Computed values

[AM05] Br₄NaSb, two-dimensional crystal: ionization energy = 6.6 eV
[revTPSS] LaPd2Ge2 in I4/mmm: density of states within about 0.2 eV of the Fermi level = 0.559 states/eV per atom